Computed values

formula & symmetry & theory & surface energy per unit area [J/m^2] \\
\hline
anticotunnite Mg$_2$Si(112) surface & - & r2SCAN & 0.80 \\
Al$_2$Cu$_4$Ti$_3$(01-13) surface & P-3m1 & r2SCAN & 1.91 \\